DFT results

Q: What does RPBE//rev-vdW-DF2 give for the elementary step Rh(CH2CHCH2)3* + H* → Rh(CH2CHCH2)2* + CH3CHCH2* on Rh(111) (remark: this method puts whole depositions too far uphill)?
A: The reaction energy relative to isolated adsorbed species, without coadsorbate interactions is -1.45 eV.

Task: estimate the r2SCAN+rVV10 result for the reaction O-H* + O-Mg(C5H5)* → (O)2Mg* + CpH (later ligand exchange; following O-H* + MgCp2 → O-Mg(C5H5)* + CpH; the grafted Mg is bonded to one O and one OH of the surface) on amorphous SiO2 with 4.1 OH groups per square nanometer (1.45 nm² slab cell) (remark: not checked against measurements; one patch of a glass that a learned potential made).
Answer: ΔE_rxn (separated products) 1.54 eV, reaction energy to separated products at the most favorable site found 1.45 eV, reaction energy with products still adsorbed 0.19 eV and ΔE_des of the gaseous product 1.35 eV

Task: estimate the HSE06-D3(BJ)//r2SCAN+rVV10 result for the reaction AlCl2* → AlCl* + Cl* (decomposition of an adsorbed fragment; the group's Cl moves to a surface Si atom that is two bonds from its site, and its Al atom bonds to a surface Si atom that is three or more bonds from its site) at the two atoms of one dimer (Si-AlCl2 and Si-Cl) on otherwise bare Si(001)-(2×1) (2.36 nm² slab cell) (remark: not checked against measurements; the initial surface has a lower form; the surface rearranged as it relaxed).
Answer: energy of the products relative to the reactants -0.01 eV and ΔE_rxn, product at the best site found -0.78 eV

Q: What does optB88-vdW//r2SCAN+rVV10 give for the reaction Ru(C6H6)(chd) → Ru(chd)* + C6H6* (Ru(C6H6)(chd) = (benzene)(1,3-cyclohexadiene)ruthenium) at a full inhibitor layer of bis(dimethylamino)dimethylsilane (bound by SiMe2(NMe2)2 → SiC6H17N2* + ½ H2; 1.9 per nm²) on clean Ru(0001) (lateral cell area: 1.57 nm²) (remark: not checked against measurements; the inhibitors move aside, over an unknown barrier)?
A: The reaction energy before product desorption, relative to the separated reactants is -0.71 eV.

Q: What does r2SCAN+rVV10//rev-vdW-DF2 give for CHNH_ad → HCN_ad + H_ad on RhSi(011) (MnP-type, Si-terminated, axes b < a < c) (remark: not checked against measurements)?
A: The reaction energy relative to isolated adsorbed species, without coadsorbate interactions is 0.60 eV.

Q: What does RPBE//rev-vdW-DF2 give for the reaction Sc(Me-amd)Cp2* + H* → ScCp2* + HMe-amd* on Al/Sc-terminated Al3Sc(111) (HMe-amd: N,N'-dimethylacetamidine, Me-amd: N,N'-dimethylacetamidinate) (remark: this method puts whole depositions too far uphill)?
A: The reaction energy relative to isolated adsorbed species, without coadsorbate interactions is 0.93 eV.

Q: What does r2SCAN+rVV10//rev-vdW-DF2 give for the reaction AlCpI2* → AlCpI* + I* on Al/Rh-terminated RhAl(110) (remark: this method puts whole depositions too far uphill)?
A: The reaction energy relative to isolated adsorbed species, without coadsorbate interactions is -0.56 eV.

Task: estimate the RPBE//rev-vdW-DF2 result for the elementary step C2H4* + O* → CH2CH* + OH* on Mo(111) (remark: not checked against measurements).
Answer: reaction energy relative to isolated adsorbed species, without coadsorbate interactions 0.33 eV

Task: estimate the optB88-vdW//rev-vdW-DF2 result for Cl transfer from adsorbed Al(CH3CH(CH2)CH3)Cl to the Al-terminated γ-TiAl(110) surface leaving adsorbed Al(CH3CH(CH2)CH3) (remark: this method puts whole depositions too far uphill).
Answer: reaction energy relative to isolated adsorbed species, without coadsorbate interactions 0.15 eV

Task: estimate the rev-vdW-DF2 result for the decomposition of surface-bound BNB to surface-bound BN and boron adatom on Ir(211) (remark: not checked against measurements).
Answer: reaction energy relative to isolated adsorbed species, without coadsorbate interactions -0.61 eV

Task: estimate the rev-vdW-DF2//r2SCAN+rVV10 result for the reaction Ru(tmm)(CO)3 → Ru(CO)3* + tmm* (Ru(tmm)(CO)3 = tricarbonyl(trimethylenemethane)ruthenium) on disordered RuO2 layer on Ru(0001), with 3.8 OH per nm² (a model of ruthenium's native oxide) (lateral cell area: 1.57 nm²) (remark: not checked against measurements; its electronic state is in doubt; one patch of a glass that a learned potential made).
Answer: reaction energy before product desorption, relative to the separated reactants -0.04 eV

Task: estimate the RPBE//r2SCAN+rVV10 result for the reaction HfCl4 → HfCl3* + Cl* on Co(0001), with a full layer of H in fcc hollows (0.84 nm² cell) (remark: not checked against measurements).
Answer: reaction energy before product desorption, relative to the separated reactants 2.03 eV

Q: What does rev-vdW-DF2//r2SCAN+rVV10 give for the reaction O-H* + InMe3 → O-InMe2* + CH4 (first ligand exchange) on hydroxylated monoclinic ZrO2(-111), with 4.5 bridging OH per nm² (periodic cell with a 1.33 nm² cross section) (remark: not checked against measurements)?
A: The reaction energy from separated reactants to separated products is -1.99 eV, the ΔE (separated reactants → adsorbed products, before desorption) is -2.15 eV and the energy required to desorb the gaseous product is 0.15 eV.

Q: What does rev-vdW-DF2//r2SCAN+rVV10 give for the etch step (*Ge)2(*SiF)GeF + H(g) → (*Ge)(*SiF)GeHF + *Ge• (H• breaking the Ge-Ge back bond) on Si0.5Ge0.5(100)-(2×1), with one F on each dimer atom (1.22 nm² cell) (remark: not checked against measurements; its electronic state is in doubt; one random arrangement of the alloy)?
A: The reaction energy referenced to the separated reactants is -1.30 eV and the reaction energy from the separated reactants to the product, at the best site found is -1.50 eV.

Q: What does r2SCAN+rVV10//rev-vdW-DF2 give for the elementary step CCCHO* + O* → CCCO* + OH* on Cu(111) (remark: not checked against measurements)?
A: The reaction energy relative to isolated adsorbed species, without coadsorbate interactions is -0.13 eV.

Task: estimate the RPBE//rev-vdW-DF2 result for Al(CH3CH(CH3)O)(C2H5)* → Al(CH3CH(CH3)O)* + C2H5* on the Al-terminated Al3Ti(110) surface (remark: this method puts whole depositions too far uphill).
Answer: reaction energy relative to isolated adsorbed species, without coadsorbate interactions 0.70 eV